At the r2SCAN with independent particles and HSE06's gap, where absorption reaches 1 per μm level, SrTa2Si4O14 [Cm, #8] (gap: HSE06, wavelength: 589, thickness: 500) shows a photon energy at which absorption reaches 1 per μm of 5.56 eV.
At the r2SCAN with independent particles and HSE06's gap, where absorption reaches 1 per μm level, AgUS3 [C2/m] shows a photon energy at which absorption reaches 1 per μm of 1.40 eV.